crystal	space group	theory	remark	energy of mixing from BaLa2Co and BaLa2Cu in the P-3m1 structure [meV/atom]
Cu2CoLa6Ba3	P-31m	PBEsol	doubtful: the cell and its end members may not have kept one structure	-20.15